Simulation summary

## ZrSnS2Te2 (space group P3m1)
SCAN+rVV10 results
formation energy per atom: -0.79 eV/atom

## ordered Ge0.625Si0.375 (space group R3m, #160), -1.2% uniaxial strain along [11-20]
DFT-HSE06 results
lattice parameter along the a axis: 3.945 Å
unit-cell parameter c: 38.75 Å
crystallographic density Dx: 4.300 g/cm3
average distance from each atom to its closest neighbor: 2.400 Å
shortest Si–neighbor distance in the first coordination shell: 2.398 Å
maximum distance from Si to its first-shell neighbors: 2.412 Å

## CoNi3 (space group I4/mmm, #139)
EAM (force field) results
average volume per atom: 11.0 Å3/atom

## Ta2Cu2Si2AsP (space group P4mm, #99)
DFT-r2SCAN results
average volume per atom: 14.5 Å3/atom

## ordered AgSe0.25S0.75 (space group Pm, #6)
r2SCAN-L results
formation energy per atom: -0.06 eV/atom

## CdHg2ZnS4 (space group Amm2, #38)
MACE-MPA-0 (machine-learned potential) results
average volume per atom: 25.0 Å3/atom

## K3Ag2AuCl6 (space group C2/m, #12)
DFT-HSE06 results
formation energy per atom: -1.29 eV/atom

## Ti3WPt2 (space group P4/mmm)
vdW-DF-cx results
remark: doubtful: it includes the strain energy of another functional's geometry
formation energy per atom: -0.66 eV/atom